Simulation summary

Hf₉Ta₂NbO₃ (hafnium tantalum niobium oxide) in P3̄m1
functional: DFT-r2SCAN
remark: doubtful: the cell and its end members may not have kept one structure
energy of mixing ΔE_mix (reference states: Hf₃NbO and Hf₃TaO, both in space group Pm3̄m): -0.295 meV atom⁻¹